Co$_3$N$_{11}$Ti$_{15}$ in P4/mmm by r2SCAN -> shear modulus G 151 GPa, Young's modulus of elasticity 376 GPa
Li$_2$MgNb$_2$O$_8$Ta$_2$ in P2/m by r2SCAN -> shear modulus G 120 GPa, Young's modulus of elasticity 293 GPa
AsCd$_2$I in Pna2$_1$ by r2SCAN+rVV10 -> shear modulus G 9 GPa, Young's modulus of elasticity 25 GPa
bromellite (beryllium monoxide) by r2SCAN+rVV10 -> shear modulus G 167 GPa, Young's modulus of elasticity 403 GPa [measured: shear modulus = 162 GPa (bromellite, isotropic average), Young's modulus = 310 GPa (ceramic, 98% BeO)]
Ba$_6$CoO$_{18}$Sc$_2$Ta$_3$ in P$\bar{3}$m1 by r2SCAN+rVV10 -> shear modulus G 109 GPa, Young's modulus of elasticity 269 GPa
As$_6$Si$_{12}$W in R$\bar{3}$ by r2SCAN -> shear modulus G 39 GPa, Young's modulus of elasticity 96 GPa
AgAlSe$_4$Sn in I$\bar{4}$ by r2SCAN+rVV10 -> shear modulus G 16 GPa, Young's modulus of elasticity 41 GPa
La3Y9Sc7Ga12SbO48 in R3 by r2SCAN -> shear modulus G 74 GPa, Young's modulus of elasticity 191 GPa
BaO$_7$PbV$_2$ in P2$_1$ by r2SCAN+rVV10 -> shear modulus G 23 GPa, Young's modulus of elasticity 61 GPa
ScTe$_2$Y in Pmma by r2SCAN -> shear modulus G 34 GPa, Young's modulus of elasticity 87 GPa
scheelite-type barium molybdate(VI) in I4$_1$/a by r2SCAN+U -> shear modulus G 26 GPa, Young's modulus of elasticity 68 GPa
NTh$_2$ in R$\bar{3}$m by PBEsol -> shear modulus G 37 GPa, Young's modulus of elasticity 93 GPa
Cs$_3$Cu$_2$I$_2$NbTe$_4$ in I$\bar{4}$2m by r2SCAN -> shear modulus G 2 GPa, Young's modulus of elasticity 7 GPa
CTeY$_2$ in Fd$\bar{3}$m by r2SCAN -> shear modulus G 60 GPa, Young's modulus of elasticity 148 GPa
C$_3$HfNNb$_3$ in P4/mmm by r2SCAN -> shear modulus G 196 GPa, Young's modulus of elasticity 477 GPa
C$_8$Nb in P6/mmm by LDA -> shear modulus G 134 GPa, Young's modulus of elasticity 343 GPa
Al$_{12}$MgSc$_3$ in Im$\bar{3}$m by r2SCAN -> shear modulus G 67 GPa, Young's modulus of elasticity 161 GPa
Zr2NiOsSb2 in P-4m2 by r2SCAN -> shear modulus G 76 GPa, Young's modulus of elasticity 194 GPa
In$_3$S$_6$Sc in R3 by r2SCAN -> shear modulus G 30 GPa, Young's modulus of elasticity 80 GPa
CMoNNb in Pmm2 by r2SCAN -> shear modulus G 238 GPa, Young's modulus of elasticity 581 GPa
Nd$_3$Ni$_2$O$_9$Ta in P2$_1$/c by r2SCAN+U -> shear modulus G 73 GPa, Young's modulus of elasticity 192 GPa
Se$_2$TeZn$_3$ in Cc by r2SCAN+rVV10 -> shear modulus G 28 GPa, Young's modulus of elasticity 73 GPa
Mn2HF3 in P-3m1, no. 164 by r2SCAN+U -> shear modulus G 30 GPa, Young's modulus of elasticity 77 GPa
SrRh3B2 in P6/mmm by r2SCAN -> shear modulus G 107 GPa, Young's modulus of elasticity 272 GPa
Na2MgSiS4 in C2/c by r2SCAN+rVV10 -> shear modulus G 16 GPa, Young's modulus of elasticity 41 GPa
HfInO$_6$Ta in P4$_2$nm by r2SCAN -> shear modulus G 95 GPa, Young's modulus of elasticity 249 GPa
monoclinic barium bismuth oxide in C2/m by r2SCAN -> shear modulus G 46 GPa, Young's modulus of elasticity 122 GPa
LiMo$_4$N$_{16}$Ta$_8$ in P4/mmm by r2SCAN -> shear modulus G 186 GPa, Young's modulus of elasticity 468 GPa
Pb$_4$Se$_5$Sn in I4/m by r2SCAN+rVV10 -> shear modulus G 31 GPa, Young's modulus of elasticity 78 GPa
AgCuSb$_2$Se$_4$ in P2$_1$/c by r2SCAN -> shear modulus G 16 GPa, Young's modulus of elasticity 42 GPa
Co$_4$FeGe$_2$Ti in I4$_1$/amd by r2SCAN -> shear modulus G 97 GPa, Young's modulus of elasticity 251 GPa
TaSi2P4 in R3m by r2SCAN+rVV10 -> shear modulus G 38 GPa, Young's modulus of elasticity 92 GPa